1. Ag1 In1 Sc1 Y1 (space group F4̄3m): DFT (LDA) (remark: doubtful: it includes the strain energy of another functional's geometry) energy of formation -0.42 eV/atom
2. Fe2 Rh1 Ta1 (space group I4/mmm): DFT-PBEsol energy of formation -0.15 eV/atom